DFT results

With r2SCAN+rVV10, we obtain for MoCl5 adsorbed on a full inhibitor layer of ethanol (bound by EtOH → C2H5O* + ½ H2; 5.9 per nm²), less one molecule per cell, on clean (110) facet of Mo (surface cell area 1.54 nm²) (remark: the inhibitors move aside, over an unknown barrier; the reference layer relaxed to a lower form) a shortest distance from the molecule's Cl to the surface's Mo of 2.51 Å, a shortest distance from the molecule's Mo to the surface's Mo of 2.61 Å, a height of the precursor's Mo above the undisturbed layer's top heavy atom of -1.9 Å and a net Bader charge of the adsorbed molecule of -2.31 e.